DFT results

A Na substitutional on Al in NiAs-type aluminum phosphide [P63/mmc, hexagonal] (1 in every 24 substituted) was studied in GGA-PBEsol (remark: doubtful), where its DOS near EF (about ±0.4 eV) equals 0.273 states/eV per atom.

Within r2SCAN meta-GGA, Co5Cr2NiS8 [I-4m2, tetragonal] is found to have a DOS near EF (about ±0.4 eV) of 0.906 states/eV per atom and a mixing energy relative to CrNi3S4 and CrCo3S4 in the P-43m structure of 3.595 meV atom⁻¹.

Within HISS, CaCu3S3 [R-3, rhombohedral] is found to have a DOS near EF (about ±0.4 eV) of 0.448 states/eV per atom.

Within HISS, NiSSe [P213, cubic] is found to have a DOS near EF (about ±0.4 eV) of 0.517 states/eV per atom.